Simulation summary

When the reaction Si-O + H2 → Si-H + H-O of one molecule with one Si-O bond in amorphous carbon-doped silicon oxide (SiCOH) with a methyl/Si molar ratio of two thirds (represented by Si$_{27}$C$_{18}$O$_{45}$H$_{54}$) (at one 1.64 Å bond picked for a low transition state, with the attacked Si bonded to 3 O and 1 C, and the leaving O to 2 Si at an angle of 127° to the bond, at the transition state) is calculated with r2SCAN+rVV10 (remark: the glass is a bond-switching model), the imaginary wavenumber with the rest of the glass held still is 894 cm-1, the distance from the attacked Si to the leaving O is 1.87 Å, the distance from the attacked Si to the molecule's attacking H is 1.70 Å, the distance from the molecule's attacking H to the transferred H is 1.21 Å and the distance from the leaving O to the transferred H is 1.09 Å.
When the reaction Si-H + H2S → Si-SH + H2 of one molecule with one Si-H bond in Si$_{36}$N$_{22}$C$_{28}$H$_{54}$ model of a-SiCN:H at 39 at% H (at one 1.5 Å bond picked as typical, with the attacked Si bonded to 1 H, 1 N and 2 C, and the leaving H to 1 Si, at the transition state) is calculated with r2SCAN+rVV10 (remark: the glass is a bond-switching model), the imaginary wavenumber with the rest of the glass held still is 737 cm-1, the distance from the attacked Si to the leaving H is 1.71 Å, the distance from the attacked Si to the molecule's S is 2.89 Å, the distance from the molecule's S to the transferred H is 1.61 Å and the distance from the leaving H to the transferred H is 1.00 Å.